Calculated properties

TPSS gives CaAgS2 (space group P4/mmm) a DOS within ~0.2 eV of E_F of 0.350 states/eV per atom and a mean Fermi speed of 6.247 10⁵ m/s.
r²SCAN gives orthorhombic Sn2Pb2SeTe3 (space group Cmmm) a ΔH_f of -0.40 eV per atom.
r²SCAN gives Ag5Te2Se (space group C2/c) an a-axis lattice constant of 4.637 Å, a lattice constant b of 13.68 Å, a lattice parameter c of 13.21 Å, a density of 6.926 g/cm³, a mean nearest-neighbor separation of 2.657 Å and a lattice parameter β (conventional cell) of 90.80 degrees.
DD-PBE0 gives C5H13Cl3N2Zn (space group P21) a theoretical energy band gap of 8.69 eV.
r²SCAN predicts that tetragonal Sr2RhFeSi2 (space group P-4m2) has a DOS within ~0.2 eV of E_F of 0.703 states/eV per atom.
WC predicts that cubic Li3Ge (space group Fm-3m) has a DOS within ~0.2 eV of E_F of 0.312 states/eV per atom and a mean Fermi speed of 7.973 10⁵ m/s.
r²SCAN gives rhombohedral Ba2PtCu (space group R3m) (ε_biax = -0.75% in the (0001) plane) a theoretical energy band gap of 0.00 eV.
r²SCAN gives rhombohedral Sc4AuAg2Cd (space group R-3m) a density of 7.236 g/cm³, a mean nearest-neighbor separation of 2.904 Å, an a-axis lattice constant of 4.856 Å, a lattice parameter c of 23.77 Å and an avg. NN distance at the Cd site (14 neighbors) of 3.164 Å.